[r2SCAN] AlB3SbAs3 [Cm]: hole mass (harmonic mean over directions) = 0.217 m_e, energy of mixing from AlB3As4 and AlB3Sb4 in the Cm structure = 59.88 meV/atom
[r²SCAN+D3(BJ)] Ba2MgCaSe4 [P2/m]: volume = 29.1 Å³ per atom
[HSE06] Sc6NiRu2Ir3 [C2/m], ε_[010] = +2%, uniaxial: volume = 16.4 Å³ per atom
[BLYP] PdB [I4/mmm]: calculated band gap = 0.00 eV
[r2SCAN] CaCrMnP2 [I-4m2], +3% biaxial strain in (100), no Poisson relaxation (remark: doubtful): lowest optical phonon at the zone centre (negative if imaginary) = 109.5 cm⁻¹
[MACE-MPA-0 (machine-learned potential)] Sc3ZnC [P6_3/m] (remark: doubtful): formation energy = -0.39 eV per atom
[LDA] KNaLiVTe4 [I-4]: volume = 31.1 Å³ per atom
[OFR2] ditantalum silicide [I4/mcm], +2.4% biaxial strain in (110), no Poisson relaxation: density of states within about 0.2 eV of the Fermi level = 0.563 states/eV per atom, energy relative to the unstrained cell = 28.26 meV/atom, mean in-plane stress, positive in tension = 11.41 GPa
[r²SCAN-L] SrAg6F8 [R-3]: hole mass (harmonic mean over directions) = 4.455 m_e
[evGW0@r²SCAN] kawazulite (Bi2Te2Se), [11-20]–[1-100] shear strain: +1.8%: calculated smallest direct gap = 0.662 eV; vs experimental value: unstrained Bi2Te2Se (R-3m): band gap = 0.3 eV
[rVV10] In2Ga2STe3 [P3m1], biaxially strained by -3% in the (0001) plane: energy relative to the unstrained cell = 13.30 meV/atom, mean in-plane stress, positive in tension = -2.369 GPa
[LDA] VGe2 [I4/mmm] (remark: without LO-TO splitting): highest zone-center phonon = 252 cm⁻¹